Calculated properties

crystal & space group & theory & density [g/cm³] & energy above competing phases [meV/atom] & states at Fermi level [per eV per atom] \\
\hline
TiTaC$_2$ & R$\bar{3}$m, No. 166 & DFT (r2SCAN) & 9.83 & 10 & 0.28 \\